DFT results

[r2SCAN on r2SCAN+rVV10 geometries] bare Ru(0001), reacted H2Se (split into Se (on Ru) and 2 × H (on Ru)), coverage 0.99 per nm² (remark: other products may be lower): work function with the adsorbate = 5.02 eV
[r2SCAN on r2SCAN+rVV10 geometries] Mo(110) with one threefold-site O atom per two top-layer Mo atoms (2×1 periodicity), adsorbed atomic H, coverage 0.89 per nm²: work function with the adsorbate = 5.15 eV
[r2SCAN on r2SCAN+rVV10 geometries] RuAl(110) (clean surface), intact adsorbed BCl3, coverage 1.00 per nm² (remark: at best metastable, as a reacted form is lower): work function with the adsorbate = 4.13 eV
[r2SCAN on r2SCAN+rVV10 geometries] (111) surface of iridium with 25% of its fcc hollows occupied by oxygen in a 2×2 superstructure, intact adsorbed H2S, coverage 0.98 per nm²: work function with the adsorbate = 5.02 eV